Simulation summary

With MS0, we obtain for a (100)-oriented surface of Y2Ag2Sn (P4/mbm) (thickness t = 15.2 Å) a work function of 3.13 eV. With MS-PBEl, we obtain for Sc substituting for Hf in HfNiAuAl (P-3m1) (1 in 8) (remark: doubtful: it includes the strain energy of another functional's geometry) a substitution energy of -0.33 eV. With DFT-PBEsol, we obtain for Sn2SSe2Te (Imm2) a bulk modulus of 34 GPa. With DFT (r2SCAN), we obtain for a neutral vacant As site (Va_As) (site 1 of 5) in In5AlAs5Sb (P3m1) (36-atom cell, chemical potentials of the pure elements) (remark: doubtful) a formation energy of 2.64 eV. With r2SCAN+rVV10, we obtain for a (110)-oriented surface of Mg2NbIr (F-43m) (thickness t = 18.0 Å) (remark: doubtful: it includes the strain energy of another functional's geometry) a surface energy of 1.96 J/m². With DFT (r2SCAN), we obtain for the (11-20) surface of CsCaSbBr6 (P312) (14.7 Å film) an electron affinity of 3.47 eV. With SCAN+rVV10, we obtain for V2IrCo2 (P4/mbm) (remark: doubtful: it includes the strain energy of another functional's geometry) a formation energy of -0.27 eV per atom. With r2SCAN+SOC, we obtain for an As substitutional on Si (As_Si) (site 5 of 8) in GeSi8C (Imm2) (1 out of 40) a density of states within about 0.4 eV of the Fermi level of 0.128 states/eV per atom. Calculations on a (100)-oriented surface of Cs3TaO4 (I-42m) (thickness t = 6.1 Å) with HSE12s yield an electron affinity of 0.82 eV. Calculations on a Zr substitutional on La (Zr_La) in MgLa2SnO6 (R-3) (1 out of 6) with PET-OMat-S (machine-learned potential) yield a substitution energy of 1.58 eV. Calculations on a (10-10)-oriented surface of SrNiCu2 (R-3m) (thickness t = 4.7 Å) with r2SCAN+rVV10 yield a surface energy of 1.33 J/m². Calculations on a (10-10)-oriented surface of ordered Ta0.5Nb0.5N (P-62m) (thickness t = 10.3 Å) with r2SCAN+SOC yield a work function of 4.37 eV. Calculations on Rh2NiAl4 (R-3m) with DFT (r2SCAN) yield a density of states within about 0.2 eV of the Fermi level of 0.269 states/eV per atom. With PET-OMat-S (machine-learned potential), we obtain for Ag5Cu3 (R-3m) a shear modulus (Hill average) of 26.55 GPa, a Young's modulus (Hill average) of 73.45 GPa, an elastic constant C11 of 150.5 GPa, an elastic constant C12 of 87.15 GPa, an elastic constant C13 of 77.36 GPa and an elastic constant C33 of 157.9 GPa. Calculations on SrRh2O6 (P-31m) with hybrid DFT (HSE06) yield a calculated band gap of 0.00 eV. Calculations on N substituting for S (site 1 of 6) in Hg2Zn5S6Se (Cm) (8.33% N) with DFT (LDA) yield a calculated widest gap near the Fermi level of 0.648 eV and a calculated gap between filled and empty levels of 0.000 eV. Calculations on the (001) surface of Pd2AsSe (P21/c) (11.4 Å film) with TM (remark: doubtful: it includes the strain energy of another functional's geometry) yield a surface energy of 1.02 J/m². Calculations on alpha-magnesium silver antimonide with DFT-PBEsol yield a formation energy of -0.25 eV per atom. With DFT (r2SCAN), we obtain for a neutral Cu vacancy in TaPt9Cu2 (P4/mmm) (24-atom cell) a mean outward shift of the defect site's first shell of neighbours of -0.016 Å and a largest shift of a host atom of 0.035 Å. With DFT (r2SCAN), we obtain for a neutral Al-on-In antisite defect (Al_In) (site 2 of 6) in In3AlNP3 (Cm) (48-atom cell, chemical potentials of the pure elements) a formation energy of -1.01 eV. Calculations on ZrAu (P4/mmm) with OFR2 yield a density of states within about 0.4 eV of the Fermi level of 0.998 states/eV per atom. With DFT (r2SCAN), we obtain for a (10-10)-oriented surface of FeCo8Ni3 (P-31m) (thickness t = 3.7 Å) a mean distance to the nearest neighbour of 2.324 Å, a distance between the film's outermost nuclei of 2.288 Å and a shortest distance between two atoms of 2.268 Å. Calculations on an As substitutional on S (As_S) (4-fold site) in YCuS2 (Pnma) (1 out of 16) with BEEF-vdW (remark: doubtful: it includes the strain energy of another functional's geometry) yield a substitution energy of 2.98 eV. With DFT (r2SCAN), we obtain for Zr2Pd3PtSi4 (C222) a density of 8.459 g/cm³, a mean distance to the nearest neighbour of 2.482 Å, a lattice constant a of 5.588 Å, a lattice constant b of 10.17 Å, a lattice constant c of 5.588 Å and a mean distance from Pt to its 4 nearest neighbours of 2.430 Å.